DFT results

## Zn2AgLu in Fm-3m, cubic
WC results
remark: doubtful: it includes the strain energy of another functional's geometry
formation energy from the elements: -0.26 eV per atom

## SrHf2Pt2 in I4/mmm
vdW-DF-C09 results
remark: doubtful: it includes the strain energy of another functional's geometry
formation energy from the elements: -0.83 eV per atom

## SnHf2SSe5 in P3m1, trigonal
HSE06+D3(BJ) results
formation energy from the elements: -1.22 eV per atom

## B2 FeV
r²SCAN results
remark: doubtful
formation energy from the elements: -0.06 eV per atom

## PtCuAl2 in Fm-3m
r²SCAN results
formation energy from the elements: -0.70 eV per atom

## Sn4Ag in Ccce, orthorhombic
optB86b-vdW results
formation energy from the elements: -0.02 eV per atom

## ScAlN2 in C2/m
MS1 results
formation energy from the elements: -1.55 eV per atom

## WTa2Si6 in C222, orthorhombic
OFR2 results
remark: doubtful: it includes the strain energy of another functional's geometry
formation energy from the elements: -0.37 eV per atom

## In3PAsSb in C222, orthorhombic
HSE results
formation energy from the elements: -0.27 eV per atom

## Rh2ZrSc in Fm-3m, cubic
TM results
remark: doubtful: it includes the strain energy of another functional's geometry
formation energy from the elements: -0.85 eV per atom

## Sn2Si3Ge3 in Pm, monoclinic
HSE results
formation energy from the elements: 0.12 eV per atom

## AuK5P2 in R-3m, rhombohedral
HSE results
formation energy from the elements: -0.38 eV per atom